First-principles data

LAK run on ε-Cu3Sn (Pmmn), after r2SCAN structural relaxation, unit cell with a < c < b finished: ballistic conductance per area (across the (111) plane) = 0.778 ×10¹⁵ S/m²